PBEsol on HSE06 geometries gives copper in an interstitial position complexed with a carbon atom occupying a silicon lattice site (Cu_i–C_Si) in quartz (silica) (P3221, no. 154) (charge 0, spin 1/2, about C2 symmetry, nucleus: O with 2 Si at 1.62 to 1.63 Å, 4.26 Å from the atom with the most spin, mean of 2 alike) a ¹⁷O isotropic hyperfine coupling constant of -1.39 MHz, a ¹⁷O dipolar hyperfine coupling T (A∥ = a_iso + 2T) of -1.43 MHz, a C_Q(¹⁷O) of -4.66 MHz and a ∫(ρ↑ − ρ↓) dV over the atom's Voronoi cell of 0.008 electrons.
PBEsol on HSE06 geometries gives interstitial O in monoclinic HfO2 (P21/c) (charge -1, spin 1/2, about C1 symmetry, nucleus: O with 3 Hf at 2.04 to 2.14 Å, 2.51 Å from the atom with the most spin) (remark: this charge is never the stable one) a ¹⁷O isotropic hyperfine coupling constant of -6.80 MHz, a ¹⁷O dipolar hyperfine coupling T (A∥ = a_iso + 2T) of -7.45 MHz, a C_Q(¹⁷O) of 0.69 MHz and a ∫(ρ↑ − ρ↓) dV over the atom's Voronoi cell of 0.045 electrons.